First-principles data

According to PET-OMat-S (machine-learned potential), In3AsSbP [Cmc21, no. 36] (remark: doubtful: the cell and its end members may not have kept one structure) has a ΔE_mix vs. Cmc21 In3AsSb2 and Cmc21 In3AsP2 of 16.42 meV atom⁻¹.

According to revPBE, In6As2Sb3P [Cm] (remark: doubtful: it includes the strain energy of another functional's geometry) has a ΔE_mix vs. Cmc21 In3AsSb2 and Cmc21 In3AsP2 of 14.57 meV atom⁻¹.